Computed values

| Crystal | Space group | Theory | Energy of formation [eV/atom] |
|---|---|---|---|
| CsRbIn2F6 | Pc | r2SCAN+rVV10 | -2.75 |